Calculated properties

Calculations on the gas-phase addition of BCl₃ to MoOF₄ to form Mo(BCl₂O)ClF₄ with r²SCAN-D4//ωB97X-D3(BJ) (remark: not checked against measurements) yield a relative enthalpy ΔH of the singlet TS in step 2 of 2 at 298 K (separated reactants as zero) of 17.4 kJ/mol.

Calculations on interstitial boron (Bᵢ) diffusion in rutile SnO₂ (path: the lowest for long-range travel along one line, charge +3) with PBEsol (remark: not checked against measurements) yield an activation energy for migration of 0.98 eV, a migration volume ΔVm = ∂Em/∂P of 1.1 Å3, a rate of change of the diffusion barrier with equibiaxial tensile strain in the (001) plane of -60 meV/%, a smallest signed change in migration barrier per unit tensile strain over all orientations, uniaxial stress along [100] of -45 meV/% and a highest change in migration barrier per unit tensile strain over all orientations, uniaxial stress along [100] of 21 meV/%.

With HSE06, we obtain for O-deficient site (V_O) with added H close to the a-HfO₂/a-In₃GaZn₂O₈ interface (0.5 Å into the amorphous In3GaZn2O8 from interface 2) (remark: one site in one model; the defect moves or rebonds away from this site; a lower structure may be missing; the passivant doesn't stay bonded at the defect; includes a wider rearrangement of the stack; not checked against measurements) a H binding energy relative to interstitial H 6.3 Å into a-In₃GaZn₂O₈, positive if bound, EF at the VBM of a-In₃GaZn₂O₈ of -0.29 eV, a binding energy of H relative to interstitial H at 6.3 Å into the amorphous In₃GaZn₂O₈, positive for bound, EF at the a-In₃GaZn₂O₈ midgap of -0.29 eV and an energy to release H to an interstitial site 6.3 Å into amorphous In₃GaZn₂O₈, Fermi level at the CBM of amorphous In₃GaZn₂O₈ of -0.29 eV.

With rev-vdW-DF2, we obtain for the surface reaction cyclo[C(CH(CH₃)₂)CH₂CH₂C(CH₃)CHCH](a) → cyclo[C(CH(CH₃)₂)CHCH₂C(CH₃)CHCH](a) + H(a) on the Ru(101̄1) facet (remark: this method missed its lab check; the top lies below the separated reactants or products) a forward activation barrier from the adsorbed reactant of -0.02 eV and an ETS − E(gas-phase reactant) of -2.95 eV.